First-principles data

- Li₃Tl in Fm3̄m, #225, at p = 3 GPa: r2SCAN meta-GGA lowest optical phonon at the zone centre (negative if imaginary) 212.1 cm⁻¹
- Mg₂CoSn in P6₃/mmc, #194, uniaxial strain ∥ [112̄0]: +2%, transverse dimensions constant: DFT (PBEsol) lowest optical phonon at the zone centre (negative if imaginary) 78.42 cm⁻¹
- ordered In₀.₂₅Ga₀.₇₅Te₀.₅Se₀.₅ in R3m, #160, under biaxial strain of +0.5% in the (0001) plane: rVV10 lowest optical phonon at the zone centre (negative if imaginary) 19.75 cm⁻¹
- ordered Rb₀.₅Na₀.₅ZnP in P3̄m1, #164: SevenNet-0 (machine-learned potential) lowest optical phonon at the zone centre (negative if imaginary) 50.44 cm⁻¹
- WAlO4 in Cmmm, -1.5% uniaxial strain along [001]: r2SCAN meta-GGA lowest optical phonon at the zone centre (negative if imaginary) 156.6 cm⁻¹
- TeP₂O₆F₂ in P3̄, #147, under biaxial strain of +1% in the (0001) plane: rVV10 lowest optical phonon at the zone centre (negative if imaginary) 62.60 cm⁻¹
- LaCuN in P4₂/mmc, #131: DFT (PBEsol) lowest optical phonon at the zone centre (negative if imaginary) 55.08 cm⁻¹
- ordered W₀.₃₇₅Mo₀.₆₂₅ in P4/mmm, #123: MACE-MPA-0 (machine-learned potential) lowest optical phonon at the zone centre (negative if imaginary) 69.01 cm⁻¹
- BaHfRuAs₂ in I4̄m2, #119: DFT (PBEsol) lowest optical phonon at the zone centre (negative if imaginary) 77.69 cm⁻¹
- La₂Fe₂Al₂C in C2/m, #12: r2SCAN meta-GGA lowest optical phonon at the zone centre (negative if imaginary) 104.1 cm⁻¹
- Ta₄ZrNbW₂Co₄ in Amm2, #38, under biaxial strain of +1.5% in the (001) plane: DFT (PBEsol) lowest optical phonon at the zone centre (negative if imaginary) 80.42 cm⁻¹
- RbCdBiI₆ in P312, #149: r2SCAN meta-GGA lowest optical phonon at the zone centre (negative if imaginary) 21.32 cm⁻¹, mean electronic relative permittivity 4.047, long-wavelength refractive index (mean over directions) 2.012, birefringence (extraordinary less ordinary index) -0.261
- niobium gallium carbide MAX phase, under biaxial strain of -1.5% in the (0001) plane: HSE06 hybrid DFT lowest optical phonon at the zone centre (negative if imaginary) 83.67 cm⁻¹
- stannite Cu₂ZnSiTe₄, under biaxial strain of +2.4% in the (100) plane: r2SCAN meta-GGA lowest optical phonon at the zone centre (negative if imaginary) 58.50 cm⁻¹
- ω-tantalum: HSE03 lowest optical phonon at the zone centre (negative if imaginary) -94.48 cm⁻¹
- ordered Cd₀.₄Zn₀.₆Se₀.₆Te₀.₄ in R3m, #160: HSE06 hybrid DFT lowest optical phonon at the zone centre (negative if imaginary) 26.63 cm⁻¹